When Hf3Si3N8 (space group C2, No. 5) (at 10 GPa) is calculated with r2SCAN meta-GGA, the calculated direct band gap is 2.169 eV.
When Si2GeSn (space group Cm) (-1.2% uniaxial strain along [100]) is calculated with DFT-LDA, the distance from Ge to its farthest first-shell neighbor is 2.607 Å and the mean transverse strain ε_trans is 0.307 %.
When ordered Ca0.5Sr0.5HfO3 (space group Amm2, No. 38) is calculated with r2SCAN meta-GGA (remark: doubtful), the direction-averaged hole mass mh (harmonic mean) is 1.804 mₑ.
We ran DFT (PBEsol) on ordered Mg0.5Zn0.5O (space group P3m1, No. 156) (at 6 GPa) and found that its minimum optical phonon frequency ω_min at the Γ point (imaginary modes negative) is 130.1 cm^-1 and its relative permittivity εr (electronic contribution, averaged over directions) is 3.743.